{"compound": "a-InGaZnO₄ (cooling rate 3 K/ps)", "system": "O atom (neighbours In at 2.05 Å (which has 5 O), In at 2.06 Å (4 O), In at 2.17 Å (5 O); 3.0 Å from the defect) at an O vacancy (charge +2; the missing O was bonded to 2 In, 1 Ga and 1 Zn; nearest metals In at 2.4 Å, In at 2.5 Å, Zn at 2.5 Å, Ga at 2.9 Å and Ga at 3.4 Å)", "method": "DFT-r2SCAN", "remark": "not checked against measurements; a learned potential made the glass; without the cell's charged background, about 0.2 eV higher per unit of positive charge; with the core hole its sign may differ", "initial-state O 1s core-level binding energy shift relative to the O average in the defect-free film [eV]": 0.27, "initial-state O 1s core-level shift (CLS) from the same atom's binding energy in the pristine structure [eV]": 0.68}
{"compound": "amorphous In-Ga oxide (In:Ga = 1:2)", "system": "O atom (bonded to 2 In and 2 Ga; 2.32 Å from the defect) at an O vacancy (charge 0; the missing O was bonded to 2 In and 1 Ga; nearest metals Ga at 1.6 Å, In at 1.9 Å, In at 2.4 Å, Ga at 3.0 Å and Ga at 3.4 Å)", "method": "DFT-r2SCAN", "remark": "not checked against measurements; a learned potential made the glass; with the core hole its sign may differ", "initial-state O 1s core-level binding energy shift relative to the O average in the defect-free film [eV]": 0.04, "initial-state O 1s core-level shift (CLS) from the same atom's binding energy in the pristine structure [eV]": 0.18}
{"compound": "amorphous In-Ga oxide (In:Ga = 2:1)", "system": "O atom (bonded to 1 In and 2 Ga; to 2 In and 1 Ga without the defect; 2.04 Å from the defect) at an O vacancy (charge +2; the missing O was bonded to 1 In and 2 Ga; nearest metals Ga at 2.3 Å, Ga at 2.4 Å, In at 2.4 Å, Ga at 3.1 Å and Ga at 3.1 Å)", "method": "DFT-r2SCAN", "remark": "not checked against measurements; a learned potential made the glass; the structure isn't a minimum in HSE06; includes a lasting rearrangement of the glass; without the cell's charged background, about 0.2 eV higher per unit of positive charge; with the core hole its sign may differ", "initial-state O 1s core-level binding energy shift relative to the O average in the defect-free film [eV]": 0.61, "initial-state O 1s core-level shift (CLS) from the same atom's binding energy in the pristine structure [eV]": 0.78}